{"formula": "Ga3AlP4", "sg": "P-43m", "case": "Cr on Ga's site, an ordered alloy", "xc": "DD-RSH-CAM", "nearest-neighbour distance d_NN of Cr (neighbour: P), charge -2 [Å]": 2.42, "chromium displacement from the lattice site in the -2 charge state [Å]": 0.00}